Calculated properties

hexagonal Y<sub>3</sub>FeGa<sub>5</sub> (P-62m, No. 189)
functional: HISS
density of states within about 0.2 eV of the Fermi level: 0.273 states/eV per atom
spin polarisation near the Fermi level: 12.00 %
largest spin moment on one atom: 3.202 μB

orthorhombic W<sub>3</sub>Mo<sub>5</sub> (Imm2, No. 44), on the lattice of Nb3Mo5
functional: r2SCAN
density of states within about 0.2 eV of the Fermi level: 0.501 states/eV per atom